First-principles data

crystal  symmetry  method  result
La3MgN  Pm-3m  r²SCAN  atomic volume 28 Å3/atom
Ba3FeN3  P6_3/m  r2SCAN+rVV10  mass density 5.50 g/cm^3; energy above the lowest-energy combination of other phases -59 meV per atom; cohesive energy per atom 4.51 eV atom⁻¹
LuCuZnIn  F-43m  phonons alone in r2SCAN, at 300 K  r2SCAN electron mean free path at room temperature 13.2 nm
Pd6HgTe2  I4mm  r²SCAN  magnetic moment per atom 0.0 μB/atom
strontium squarate  C2/c  r2SCAN, of the electrons alone, at long wavelengths  RI 1.733; birefringence Δn 0.402
Li2Ni3P  P-3m1  GGA-PBE  mass density 5.86 g/cm^3; energy above the lowest-energy combination of other phases 97 meV per atom; cohesive energy per atom 3.82 eV atom⁻¹; DOS at the Fermi level 0.64 per eV per atom
NiAl5  I4/mcm  r²SCAN  r2SCAN resistivity of a square wire of width 8 nm at room temperature 20.9 μΩ cm
K3CuAg2As2  C2/m  r²SCAN  mass density 4.28 g/cm^3; energy above the lowest-energy combination of other phases -2 meV per atom; cohesive energy per atom 2.67 eV atom⁻¹